TiCoNiAl3 [#139] / MACE-MPA-0 (machine-learned potential) / speed of sound (shear waves, polycrystal): 4.022 km/s / Debye temperature derived from elastic moduli: 563.6 K
Zr4Rh4Bi3Sb [P-43m] / B1WC / calculated electronic band gap: 1.74 eV